{"compound": "amorphous In2O3", "system": "In atom (bonded to 5 O; 2.68 Å from the defect) at interstitial H (charge +1; as a hydroxyl; nearest metals In at 2.6 Å, In at 2.7 Å, In at 2.8 Å, In at 2.9 Å and In at 2.9 Å)", "method": "LAK on r2SCAN geometries", "remark": "such values missed their lab check, which had only other elements; a learned potential made the glass", "¹¹⁵In NMR quadrupolar coupling parameter C_Q [MHz]": -120}